DFT results

According to the study of doping limits (r2SCAN, against HSE06's band edges), Mg3Nb2O8 in C2/m has an n-type pinning energy below the CBM of 0.80 eV and a p-type pinning energy relative to the VBM of 1.80 eV. According to r2SCAN+rVV10, Cs4SBr2 in I41/amd has a mass per unit volume of 3.75 g/cm3 and an E_coh per atom of 2.96 eV atom⁻¹.